{"compound": "otherwise hydrogen-terminated Si(110) surface", "system": "reaction SiHCl3(g) → SiHCl2* + Cl* (dissociative adsorption) at two bonded surface atoms (bare Ge and bare Ge), periodic surface cell, 1.25 nm²", "method": "HSE06-D3(BJ)//r2SCAN+rVV10", "remark": "not checked against measurements", "adsorption energy before reaction (negative if bound) [eV]": -0.52, "reaction energy (from the separated reactants to the product) [eV]": -1.86}